compound; space group; case; method; remark; ²⁹Si A-tensor principal component of least magnitude [MHz]; median-magnitude eigenvalue of A(²⁹Si) [MHz]; ²⁹Si principal hyperfine coupling constant of largest magnitude [MHz]
4H-silicon carbide; -; aluminum–fluorine defect pair (Al_{Si}–F_{C}), 4H polytype, charge +1, spin 1/2, on the hexagonal site of Si and the quasi-cubic site of C, about Cs symmetry, nucleus: Si with 4 C at 1.87 to 1.89 Å, 3.08 Å from the atom with the most spin; HSE06; "this charge is never the stable one; the isotropic part lacks core polarization"; -24.6; -25.2; -27.0
diamond cubic silicon; Fd-3m, #227; zinc–chromium defect pair (Zn_{Si}–Cr_{i}), charge +1, spin 3/2, about C3v symmetry, nucleus: Si with 4 Si at 2.35 to 2.36 Å, 4.7 Å from the atom with the most spin, mean of 3 alike; HSE06; "may be spin-contaminated; the isotropic part lacks core polarization"; -2.66; -2.77; -3.09
beta-silicon nitride; -; interstitial rhodium, charge 0, spin 1/2, about C1 symmetry, nucleus: Si with 4 N at 1.73 to 1.75 Å, 2.72 Å from the atom with the most spin; HSE06; the isotropic part lacks core polarization; 1.19; 2.44; 2.70